Q: What does hybrid DFT (HSE06) give for Sn incorporated on the Si sublattice (Sn_Si) in sinoite (disilicon dinitride oxide) (charge -1, spin 1/2, about C1 symmetry, nucleus: N with 2 Si at 1.66 Å and 1 Sn at 2.07 Å, 2.07 Å from the atom with the most spin) (remark: this charge is never the stable one)?
A: The principal component of A(¹⁴N) with the smallest absolute value is 46.4 MHz, the ¹⁴N A-tensor eigenvalue of intermediate magnitude is 46.6 MHz, the A(¹⁴N) principal value (largest in magnitude) is 69.2 MHz and the part of the ¹⁴N hyperfine constant a_iso due to core-electron spin polarization is -6.79 MHz.